First-principles data

Ta$_6$PtAl (Pm$\bar{3}$, cubic) by r2SCAN -> C11 405 GPa, C12 122 GPa, C44 87.5 GPa
Y$_2$PtAu (P2$_1$/m, monoclinic) by r2SCAN -> electron occupation of the 4d subshell per yttrium atom 2.0, E$_F$-referenced center of mass of the occupied Y 4d partial DOS -2.55 eV, electron occupation of the 5d subshell per platinum atom 9.0, E$_F$-referenced center of mass of the occupied Pt 5d partial DOS -3.33 eV, electron occupation of the 5d subshell per gold atom 9.6, E$_F$-referenced center of mass of the occupied Au 5d partial DOS -5.32 eV
Y(SeO$_3$)Cl (Pnma, orthorhombic) by r2SCAN -> m$_e$* along b 1.8 m_e, effective electron mass in the c direction 10 m_e, m$_e$*[100] 11 m_e
MgTiZn$_3$ (P$\bar{1}$, triclinic) by r2SCAN -> electron occupation of the 3d subshell per titanium atom 3.3, E$_F$-referenced center of mass of the occupied Ti 3d partial DOS -1.52 eV, electron occupation of the 3d subshell per zinc atom 10, E$_F$-referenced center of mass of the occupied Zn 3d partial DOS -7.74 eV
CeZnGa (P6$_3$/mmc, hexagonal) by r2SCAN -> D(E$_F$) 0.32 per eV per atom
Mg5Ag4In4 (I4/m) by r2SCAN -> D(E$_F$) 0.32 per eV per atom
LaMg$_2$Pd (Cmcm, orthorhombic) by r2SCAN -> 400–700 nm absorption cross section per volume of a sphere in water in the small-particle limit 22 μm²/μm³, 700–1350 nm absorption cross section per volume of a sphere in water in the small-particle limit 5.1 μm²/μm³
KPaOS$_2$ (P4/mmm, tetragonal) by r2SCAN -> electron occupation of the 3p subshell per potassium atom 6.0, centre of gravity of the occupied K 3p states with respect to the top of the valence band -12.99 eV, electron occupation of the 6d subshell per protactinium atom 2.3, centre of gravity of the occupied Pa 6d states with respect to the top of the valence band -4.19 eV, electron occupation of the 5f subshell per protactinium atom 1.6, centre of gravity of the occupied Pa 5f states with respect to the top of the valence band -2.32 eV
ordered Sn$_{0.5}$Ge$_{0.5}$Se (Pmc2$_1$, orthorhombic) by r2SCAN+rVV10 -> K$_0$ 30 GPa
CoCuAs (P4/nmm, tetragonal) by r2SCAN -> mean atoms-in-molecules (AIM) basin volume for Co 10.4 Å³, mean atoms-in-molecules (AIM) basin volume for Cu 11.9 Å³, mean atoms-in-molecules (AIM) basin volume for As 17.0 Å³
KNaSO$_4$ (P3m1, trigonal) by r2SCAN with spin–orbit coupling -> r2SCAN E$_g$ w/ SOC 6.01 eV
Ni$_5$Pt$_2$GaSi$_2$ (P4/mbm, tetragonal) by r2SCAN -> plasma frequency ω$_p$ 2.25 eV, RMS Fermi velocity 2.33 ×10⁵ m/s, interconnect figure of merit ρλ 25.8 ×10⁻¹⁶ Ω m², smallest intraband plasma frequency 1.86 eV, maximum plasma frequency 2.86 eV, ρλ product along the best axis 15.9 ×10⁻¹⁶ Ω m²
Sm$_4$N$_2$S$_3$ (C2/m, monoclinic) by r2SCAN shifted to the HSE06 gap -> principal refractive index at 589 nm (axis inclined 51° to c) 2.56, RI at 589 nm (vibration direction 12° from a) 2.60, refractive index n along [010] at λ = 589 nm 2.62
Fe$_6$IrGe (P4/mmm, tetragonal) by r2SCAN -> volume per atom 12.6 Å³/atom
Li$_2$Fe$_2$TiO$_5$ (P1, triclinic) by r2SCAN+U -> energy above the convex hull 45 meV atom⁻¹, calculated density 4.57 g/cm³
Ba$_7$Pd$_2$Ag$_2$ (Imm2, orthorhombic) by r2SCAN -> mean atoms-in-molecules (AIM) basin volume for Ba 36.5 Å³, mean atoms-in-molecules (AIM) basin volume for Pd 45.1 Å³, mean atoms-in-molecules (AIM) basin volume for Ag 47.0 Å³
K$_3$Cd$_2$Cl$_7$ (I4/mmm, tetragonal) by r2SCAN+rVV10 -> enthalpy of formation -1.85 eV atom⁻¹
Ra$_3$Bi$_2$O$_6$ (I4/mmm, tetragonal) by HSE06 -> calculated direct band gap 1.85 eV, calculated electronic band gap E$_g$ with SOC included 1.18 eV, calculated minimum direct band gap with spin-orbit coupling 1.46 eV
LaY$_3$Mg$_4$ (P4/mmm, tetragonal) by r2SCAN -> fractional change in magnetic moment per fractional change in volume 1.50, hydrostatic bulk modulus 40.0 GPa
ordered Cs$_{0.5}$K$_{0.5}$InCl$_2$ (P2/m, monoclinic) by r2SCAN+rVV10 -> m$_h$* (∥ b) 1.7 m_e, hole effective mass at 7 degrees from the crystallographic a direction 2.6 m_e, effective hole mass along a direction tilted 7° from the normal to the a–b plane 2.7 m_e
Cu$_2$NiSn (P4/mmm, tetragonal) by r2SCAN -> electron occupation of the 3d subshell per copper atom 9.8, E$_F$-referenced center of mass of the occupied Cu 3d partial DOS -3.35 eV, electron occupation of the 3d subshell per nickel atom 9.0, E$_F$-referenced center of mass of the occupied Ni 3d partial DOS -1.77 eV, electron occupation of the 5s subshell per tin atom 1.5, E$_F$-referenced center of mass of the occupied Sn 5s partial DOS -8.46 eV
BaTi$_2$As$_2$O (P4/mmm, tetragonal) by r2SCAN -> mean Bader effective charge Q$_B$ of Ba 1.38 e, mean Bader effective charge Q$_B$ of Ti 1.55 e, mean Bader effective charge Q$_B$ of As -1.55 e, mean Bader effective charge Q$_B$ of O -1.39 e
Ba$_2$Au$_3$Sn$_4$Sb (P$\bar{4}$m2, tetragonal) by r2SCAN -> volume per atom 27.7 Å³/atom
Mg$_6$RhCu$_2$ (P$\bar{3}$m1, trigonal) by r2SCAN -> ε$_1$ at 633 nm -17, dielectric loss factor ε″ at 633 nm wavelength 21